Computed values

- Al(C₂H₅)(CH₃)* → Al(C₂H₅)* + CH₃* on D0₂₃ ZrAl₃(110) (Al-terminated): r²SCAN+rVV10//rev-vdW-DF2 (remark: the same calculation in rev-vdW-DF2 missed its lab check; the top lies below the separated reactants or products) transition-state energy relative to the adsorbed reactant -0.04 eV
- SiFCH₃* → CH₃* + SiF* step on the Ni/Si-terminated NiSi(010) slab (bulk axes ordered b < a < c): r²SCAN+rVV10//rev-vdW-DF2 (remark: the same calculation in rev-vdW-DF2 missed its lab check) transition-state energy relative to the adsorbed reactant 0.54 eV